First-principles data

[r2SCAN with HSE06 band edges] CaH2P2O7 (space group C2/c), Li_Ca (remark: further charges may be stable): no. of unpaired electrons for defect charge 0 = 1, no. of unpaired electrons for defect charge -1 = 0.00
[r2SCAN with HSE06 band edges] cubic perovskite CsCaF3 (space group Pm-3m), Na_Ca (remark: further charges may be stable): no. of unpaired electrons for defect charge 0 = 1, no. of unpaired electrons for defect charge -1 = 0.00
[PBE0] wurtzite ZnO (space group P63mc), Cu_Zn–Zn_i complex (remark: Cu_Zn–Zn_i(+2) has rearranged away from the named sites): binding energy of the complex ((Cu_Zn–Zn_i)^+2 from Cu_Zn^0 + Zn_i^+2, isolated defects minus complex) = 0.59 eV
[r2SCAN with HSE06 band edges] Cd3(AsO4)2 (space group P21/c), N_O, site 4e at 0.08 0.57 0.67 (remark: further charges may be stable): no. of unpaired electrons for defect charge +3 = 0.00, no. of unpaired electrons for defect charge +2 = 1, no. of unpaired electrons for defect charge 0 = 1, no. of unpaired electrons for defect charge -1 = 0.00